Computed values

amorphous InGaZnO4, O atom (bonded to 1 In, 1 Ga and 1 Zn; 3.41 Å from the defect) at interstitial H (charge -1; as a hydroxyl; nearest metals Zn at 2.3 Å, Zn at 2.5 Å, Zn at 2.6 Å, In at 2.7 Å and Ga at 3.3 Å) by DFT-r2SCAN (remark: such values missed their lab check; a learned potential made the glass; it may ionize in a larger cell; metals trap two of the electrons, and in HSE06 such forms are almost never as stable as charge +1) => quadrupole coupling C_Q of ¹⁷O 4.61 MHz, field-gradient asymmetry η 0.51
In-Ga-Zn oxide (amorphous, 2:2:1 metal atomic ratio), O atom (bonded to 2 Ga and 1 Zn at 1.78 to 1.98 Å), defect-free, melt-quenched sample 5 by r2SCAN with semicore states (remark: such values missed their lab check; a learned potential made the glass) => quadrupole coupling C_Q of ¹⁷O -4.24 MHz
In-Zn-O in the amorphous phase (In:Zn at. ratio 1:3), O atom (bonded to 1 In and 2 Zn; 2.80 Å from the defect) at interstitial H (charge -1; as H on metal; nearest metals Zn at 1.8 Å, Zn at 1.9 Å, In at 2.1 Å, Zn at 2.9 Å and Zn at 3.0 Å) by LAK on r2SCAN geometries (remark: such values missed their lab check; a learned potential made the glass; usually not the lowest form at this charge) => quadrupole coupling C_Q of ¹⁷O 3.85 MHz
In-Ga-O in the amorphous phase (In:Ga at. ratio 3:1), O atom (bonded to 2 In and 1 Ga at 1.82 to 2.15 Å), defect-free, melt-quenched sample 3 by HSE06 on r2SCAN geometries (remark: such values missed their lab check; a learned potential made the glass) => quadrupole coupling C_Q of ¹⁷O 5.74 MHz
In-Ga-Zn oxide (amorphous, 2:1:1 metal atomic ratio), O atom (bonded to 3 In; to 4 In without the defect; 2.84 Å from the defect) at an O vacancy holding one H (charge +1; as H on metal; the missing O was bonded to 3 In and 1 Ga; nearest metals In at 2.0 Å, Ga at 2.0 Å, In at 2.7 Å, In at 3.3 Å and Ga at 3.6 Å) by DFT-r2SCAN (remark: such values missed their lab check; a learned potential made the glass) => quadrupole coupling C_Q of ¹⁷O 4.93 MHz, field-gradient asymmetry η 0.37
In-Ga-Zn oxide (amorphous, 5:1:6 metal atomic ratio), O atom (bonded to 2 In and 2 Zn at 1.99 to 2.15 Å) (the lower in coupling of 2 such), defect-free, melt-quenched sample 2 by LAK on r2SCAN geometries (remark: such values missed their lab check; a learned potential made the glass) => quadrupole coupling C_Q of ¹⁷O -2.23 MHz
glassy Ga$_{2}$O$_{3}$, O atom (bonded to 3 Ga; to 4 Ga without the defect; 2.76 Å from the defect) at interstitial H (charge -1; as H on metal; nearest metals Ga at 1.6 Å, Ga at 1.9 Å, Ga at 2.8 Å, Ga at 2.9 Å and Ga at 2.9 Å) by DFT-r2SCAN (remark: such values missed their lab check; a learned potential made the glass; usually not the lowest form at this charge) => quadrupole coupling C_Q of ¹⁷O 2.02 MHz, field-gradient asymmetry η 0.88